Simulation summary

| formula | space group | system | theory | surface energy [J/m^2] |
|---|---|---|---|---|
| Sc5Hf3N8 | R-3m, rhombohedral | (01-12) slab | r²SCAN | 1.56 |
| HgZnS2 | R3m | (01-18) surface | r²SCAN | 0.34 |
| TaMoN2 | Pmmn, orthorhombic | (101) slab | r²SCAN | 1.93 |
| FeB-type LaSi | Pnma | (101) surface | r²SCAN | 1.05 |